First-principles data

a-InGaZnO4 (cooling rate 3 K/ps), O atom (bonded to 2 In and 1 Ga; 2.92 Å from the defect) at interstitial H (charge -1; as H on metal; nearest metals Ga at 1.6 Å, Zn at 2.0 Å, Ga at 2.7 Å, Ga at 2.8 Å and Zn at 3.0 Å); HSE06 on r2SCAN geometries (remark: such values missed their lab check; a learned potential made the glass; usually not the lowest form at this charge); quadrupole coupling C_Q of ¹⁷O: 5.53 MHz